formula  symmetry  case  method  remark  result
NbWMo2  P2/m  -  revTPSS  -  mean density of states in a window of roughly ±0.2 eV centred on EF 0.456 states/eV per atom; average vF 7.373 10⁵ m/s
VCuKN2  P-4m2  -  DFT-PBEsol  -  mean density of states in a window of roughly ±0.2 eV centred on EF 0.418 states/eV per atom; spin polarization ratio near the Fermi energy 34.73 %; largest on-site spin moment 0.812 Bohr magnetons
ZnPbSSe  P4/mmm  -  rev-vdW-DF2  -  mean density of states in a window of roughly ±0.2 eV centred on EF 0.221 states/eV per atom; average vF 6.897 10⁵ m/s
Ti2TaZrSi4  Pmm2  -  DFT-r2SCAN  -  mean density of states in a window of roughly ±0.2 eV centred on EF 0.503 states/eV per atom
TaHf2S5Se  Cm  (001) in-plane biaxial strain of -1.5%  DFT (LDA)  -  mean density of states in a window of roughly ±0.2 eV centred on EF 0.291 states/eV per atom
Fe2Pd  Immm  -  vdW-DF2  doubtful: it relaxed to a cell whose proportions differ from the given one's by over 8%  mean density of states in a window of roughly ±0.2 eV centred on EF 1.048 states/eV per atom; average vF 2.982 10⁵ m/s; spin polarization ratio near the Fermi energy -74.76 %; largest on-site spin moment 2.905 Bohr magnetons
Ni3Pt3GeSi2  I-4m2  (001) in-plane biaxial strain of +1.5%  DFT-PBE  -  mean density of states in a window of roughly ±0.2 eV centred on EF 0.385 states/eV per atom; strain energy 4.690 meV per atom; mean biaxial stress (tension positive) 3.007 GPa
CrMoN2  R-3m  on the lattice of TiMoN2  AM05  -  mean density of states in a window of roughly ±0.2 eV centred on EF 0.649 states/eV per atom; average vF 3.587 10⁵ m/s; spin polarization ratio near the Fermi energy 38.34 %; largest on-site spin moment 2.616 Bohr magnetons
RuHfBa2O6  P4/mmm  -  WC  not the ground state  mean density of states in a window of roughly ±0.2 eV centred on EF 0.402 states/eV per atom; spin polarization ratio near the Fermi energy 8.43 %; largest on-site spin moment 0.786 Bohr magnetons
Ag3Ta  Pm-3m  -1.5% [111] uniaxial strain  DFT (LDA)  -  mean density of states in a window of roughly ±0.2 eV centred on EF 1.887 states/eV per atom
rock-salt ZrN  Fm-3m  -  DFT-r2SCAN  -  mean density of states in a window of roughly ±0.2 eV centred on EF 0.328 states/eV per atom; average vF 10.36 10⁵ m/s
ZnPb2SiO5  P3m1  -  rev-vdW-DF2  -  mean density of states in a window of roughly ±0.2 eV centred on EF 0.118 states/eV per atom
Si2CGe  P3m1  under an applied pressure of 8 GPa  DFT-r2SCAN  -  mean density of states in a window of roughly ±0.2 eV centred on EF 0.229 states/eV per atom
VHfS4  P-6m2  -  PBE+D3(BJ)  -  mean density of states in a window of roughly ±0.2 eV centred on EF 0.303 states/eV per atom; spin polarization ratio near the Fermi energy -52.28 %; largest on-site spin moment 0.826 Bohr magnetons
TiNbO4  P-4m2  -  DFT-PBEsol  -  mean density of states in a window of roughly ±0.2 eV centred on EF 0.704 states/eV per atom; spin polarization ratio near the Fermi energy 84.00 %; largest on-site spin moment 0.467 Bohr magnetons
NiLaSi  I41md  (001) in-plane biaxial strain of -2%  r²SCAN+rVV10  -  mean density of states in a window of roughly ±0.2 eV centred on EF 0.680 states/eV per atom
L12 Ni3Ge  -  under an applied pressure of 2 GPa  DFT-PBE  doubtful  mean density of states in a window of roughly ±0.2 eV centred on EF 0.475 states/eV per atom
hexagonal yttrium disilicide  -  -  DFT-PBEsol  -  mean density of states in a window of roughly ±0.2 eV centred on EF 0.599 states/eV per atom; average vF 6.757 10⁵ m/s; Drude plasma energy ħω_p averaged over directions 6.853 eV; ωp (basal plane) 7.445 eV; free-carrier plasma energy in the c direction 5.480 eV; ρ0λ averaged over transport directions 7.804 10⁻¹⁶ Ω m²
ZrTa2HfSi4  Pmm2  (001) in-plane biaxial strain of +1%  DFT-r2SCAN  -  mean density of states in a window of roughly ±0.2 eV centred on EF 0.391 states/eV per atom; strain energy 2.183 meV per atom; mean biaxial stress (tension positive) 2.034 GPa
AlTlNi6N2  P4/mmm  (001) in-plane biaxial strain of +1.5%  DFT-r2SCAN  -  mean density of states in a window of roughly ±0.2 eV centred on EF 0.464 states/eV per atom; strain energy 4.606 meV per atom; mean biaxial stress (tension positive) 4.405 GPa
TaC  P3m1  -  DFT-PBE  -  mean density of states in a window of roughly ±0.2 eV centred on EF 0.453 states/eV per atom
Pd2Ge  P63/mmc  -  DFT (LDA)  -  mean density of states in a window of roughly ±0.2 eV centred on EF 0.600 states/eV per atom
AuYOSe  R3m  -  DFT (LDA)  -  mean density of states in a window of roughly ±0.2 eV centred on EF 0.237 states/eV per atom; average vF 2.619 10⁵ m/s
HfTa2O6  P-3m1  on the lattice of HfZr2O6  optB86b-vdW+U  -  mean density of states in a window of roughly ±0.2 eV centred on EF 0.414 states/eV per atom